First-principles data

Task: estimate the r²SCAN+D3(BJ)-ATM result for a neutral Cu interstitial defect (Cuᵢ) in ZrCl₂I₂ in #13 (periodic cell with 30 atoms) (remark: doubtful).
Answer: net spin moment of the cell 1 μB

Task: estimate the DFT (r2SCAN) result for Sb substituting for P in Fe2P2O7 in C2/m (1 in 6).
Answer: net spin moment of the cell 24 μB and largest spin moment on one atom 3.609 μB

Task: estimate the HISS result for a neutral Cu-on-Sn antisite in a sheet of Cu2SnBr6 (36-atom cell).
Answer: net spin moment of the cell 3 μB and largest spin moment on one atom 0.574 μB

Task: estimate the BEEF-vdW result for a Se substitutional on Cl (SeCl) in Ba₂AuO₂Cl in #166 (1-in-7 replacement).
Answer: net spin moment of the cell 1 μB and largest spin moment on one atom 0.079 μB

Q: What does HSEsol give for a Bi substitutional on vanadium (Bi_V) in MoVSe₃Te in #156 (1-in-4 replacement)?
A: The net spin moment of the cell is 4.354 μB and the largest spin moment on one atom is 1.497 μB.

Task: estimate the hybrid DFT (HSE06) result for a C substitutional on N (CN) (site 4 of 8) in Cr₂HfZrN₄ in #160 (dopant: C, 12.5%).
Answer: net spin moment of the cell 9.189 μB and largest spin moment on one atom 2.543 μB

Q: What does DFT-PBEsol give for a F substitutional on O (FO) (site 1 of 6) in TaNbO₅ in #5 (1-in-30 replacement) (remark: doubtful)?
A: The net spin moment of the cell is 0.435 μB and the largest spin moment on one atom is 0.033 μB.

Task: estimate the AM05 result for a neutral native Ba interstitial (Baᵢ) in BaCrP₂O₇ in #2 (periodic cell with 44 atoms).
Answer: net spin moment of the cell 18 μB and largest spin moment on one atom 4.339 μB

Task: estimate the TM result for a neutral Ca-on-Mn antisite defect (CaMn) in SrCaMnO₄ in #107 (periodic cell with 28 atoms).
Answer: net spin moment of the cell 1 μB and largest spin moment on one atom 2.548 μB

Q: What does r²SCAN+D3(BJ) give for a neutral Cu interstitial defect (Cuᵢ) in TlGeSbBr₆ in #149 (periodic cell with 27 atoms)?
A: The net spin moment of the cell is 1 μB and the largest spin moment on one atom is 0.134 μB.

Q: What does DFT (r2SCAN) give for a neutral missing As atom (VAs) (site 8 of 8) in ordered Ga₀.₂₅Al₀.₇₅As in #160 (periodic cell with 48 atoms)?
A: The net spin moment of the cell is 1 μB and the largest spin moment on one atom is 0.142 μB.

Task: estimate the DFT (r2SCAN) result for a Zn substitutional on Zr (ZnZr) in cubic perovskite barium zirconium oxide (1-in-8 replacement) (remark: doubtful).
Answer: net spin moment of the cell 1.845 μB and largest spin moment on one atom 0.192 μB